Simulation summary

* (11-20)-oriented CdCaPH surface (space group P63mc), film thickness 4.2 Å: r2SCAN surface energy σ 0.69 J/m2
* Pt3Zn2 (space group R-3m), (10-11) surface, 9.7 Å film: SevenNet-l3i5 (machine-learned potential) surface energy σ 1.47 J/m2
* TaRu2In (space group Fm-3m), (110) surface, 8.9 Å film: PBEsol surface energy σ 2.33 J/m2
* (100)-oriented InPtRhSc surface (space group I-4m2), film thickness 6.4 Å: HSE06 (remark: doubtful: it includes the strain energy of another functional's geometry) surface energy σ 1.59 J/m2
* (010)-oriented dimanganese boride surface (space group Fddd), film thickness 3.5 Å: PBEsol (remark: doubtful) surface energy σ 3.70 J/m2
* MgZn4S4Se (space group Imm2), (100) surface, 3.9 Å film: PBEsol surface energy σ 0.42 J/m2
* (010)-oriented Ca2CdAsBi surface (space group Cmc21), film thickness 8.1 Å: PBEsol surface energy σ 0.74 J/m2
* (010)-oriented AgSbSe surface (space group Pnma), film thickness 4.3 Å: HSE06 (remark: doubtful: it includes the strain energy of another functional's geometry) surface energy σ 0.29 J/m2
* FePt5 (space group P4/mmm), (110) surface, 3.9 Å film: r2SCAN (remark: doubtful) surface energy σ 2.15 J/m2
* (10-11)-oriented Hf3Sc2N4 surface (space group P-3m1), film thickness 10.8 Å: r2SCAN surface energy σ 2.34 J/m2
* (100)-oriented Ca2GeP2 surface (space group Cmc21), film thickness 5.7 Å: MACE-MPA-0 (machine-learned potential) surface energy σ 0.70 J/m2
* (100)-oriented Ni2PdTi2 surface (space group P4/mbm), film thickness 6.7 Å: EAM (force field) surface energy σ 1.54 J/m2